Calculated properties

Compound & Space group & Functional & Result \\
\hline
Au2AgCu2 & P4/mbm & DFT-r2SCAN & ρλ along the worst axis 15.5 ×10⁻¹⁶ Ω m² \\
RbCdI3·H2O & Cc & DFT-HSE06 & computed band gap 3.63 eV \\
ordered PbSe0.2S0.8 & I4/mmm & r2SCAN+rVV10 & heat of formation -0.66 eV atom⁻¹ \\
C16H15F3N2S & P-1 & r2SCAN+rVV10 & electron occupation of the 3p subshell per sulfur atom 4.4; sulfur 3p band centre (filled states only, valence band top at zero) -1.12 eV; electron occupation of the 2p subshell per fluorine atom 5.1; fluorine 2p band centre (filled states only, valence band top at zero) -6.20 eV \\